gas-phase abstraction Ru(dmbd)(CO)3 + NH2 → Ru(CH3C(CH2)C(CH2)CH2)(CO)3 + NH3, dmbd: 2,3-dimethylbutadiene
functional: ωB97X-D3(BJ)
Δ_rS(298 K, 1 bar): 4.7 J/(mol K)
ΔZPE_rxn: 3.7 kJ/mol

gas-phase reaction Hf(CH3O)3Cp + C6H5OH → Hf(OC6H5)(CH3O)2Cp + CH3OH, second reactant: a molecular model of a phenolic hydroxyl; surface modeled: an oxidised carbon mask, or a resist
functional: ωB97X-D3(BJ)
Δ_rS(298 K, 1 bar): -24.4 J/(mol K)
ΔZPE_rxn: -0.6 kJ/mol

gas-phase insertion reaction of SiCl₂ with TiI₄ giving Ti(SiCl₂I)I₃
functional: ωB97X-D3(BJ)
remark: a species has a lower, rearranged form
Δ_rS(298 K, 1 bar): -160.7 J/(mol K)
ΔZPE_rxn: 5.0 kJ/mol

gas-phase protolysis MoH2Cp2 + HCOOH → MoH2(HCOO)Cp + CpH
functional: ωB97X-D3(BJ)
remark: a ground state's spin is unsure
Δ_rS(298 K, 1 bar): 49.4 J/(mol K)
ΔZPE_rxn: -12.9 kJ/mol